Simulation summary

* Sr3Ti2HfO9 in P4/mmm: PBE ΔHf -3.20 eV/atom
* Hf2TiVO8 (hafnium titanium vanadium oxide) in Cm: r2SCAN ΔHf -3.40 eV/atom
* CdMgSSe in P3m1: PBE+D3(BJ) (remark: doubtful: it includes the strain energy of another functional's geometry) ΔHf -0.98 eV/atom
* Sr2LaMn3O9 (strontium lanthanum manganese oxide) in C2/m: PBE+U ΔHf -2.67 eV/atom
* InBN2 in P-6m2: rev-vdW-DF2 ΔHf 0.97 eV/atom
* NaTiAs in P4/nmm: revPBE ΔHf -0.58 eV/atom
* Mn3Co6Zn2Sb in P-3m1: PET-OMat-S (machine-learned potential) ΔHf -0.07 eV/atom
* ordered Si0.5Sn0.5 in Imm2: AM05 ΔHf 0.15 eV/atom
* Pt-Co-Ni compound PtCoNi6 in P4/mmm: LDA (remark: doubtful: it includes the strain energy of another functional's geometry) ΔHf -0.01 eV/atom
* PbOsPAs in P3m1: PBE ΔHf 0.24 eV/atom
* HfMoN2 (hafnium molybdenum nitride) in Imm2: r2SCAN (remark: doubtful: it includes the strain energy of another functional's geometry) ΔHf -1.11 eV/atom
* HfTaO4 (hafnium tantalum oxide) in R-3m: PBEsol (remark: doubtful: it includes the strain energy of another functional's geometry) ΔHf -2.93 eV/atom
* PtSTe in P-6m2: r²SCAN+rVV10 (remark: doubtful: it includes the strain energy of another functional's geometry) ΔHf 0.03 eV/atom
* ordered AlAs0.875P0.125 in Pmm2: PET-OMat-S (machine-learned potential) ΔHf -0.50 eV/atom
* CoPt2NiSi2 (cobalt platinum nickel silicide) in R-3m: PBE (remark: doubtful: it includes the strain energy of another functional's geometry) ΔHf -0.19 eV/atom
* B2 TiRh in Pm-3m: PBEsol ΔHf -0.72 eV/atom [experiment: TiRh (phase not stated): formation enthalpy = -143 kJ/mol (calorimetry at 1400 K, high-temperature mixing calorimetry)]